DFT results

GFN1-xTB (tight binding) run on RuO2 [P4_2/mnm, #136], +2.4% biaxial strain parallel to (001) finished: ΔE vs. the undeformed cell = 11.50 meV atom⁻¹, average in-plane stress (tensile positive) = 6.147 GPa